DFT results

## ordered Ta0.5Nb0.5Sb(100) surface (space group Imm2), 5.5 Å film
DFT (LDA) results
work function: 4.5 eV

## 1T-hafnium(IV) sulfide (space group P-3m1), two-dimensional crystal, 2 layers
DFT (LDA) results
ionization potential: 6.4 eV

## MnZn4Te5 (space group Cm)
DFT-PBE results
computed widest gap near the Fermi level: 0.348 eV
computed gap between filled and empty levels: 0.348 eV

## pyrochlore lanthanum dititanate (space group Fd-3m), V_La^0, 44-atom cell
DFT-r2SCAN results
remark: doubtful: the moment doesn't fit the electron count, so bands are partly filled on this k-mesh
net spin moment of the cell: 2.892 μB
largest spin moment on one atom: 0.498 μB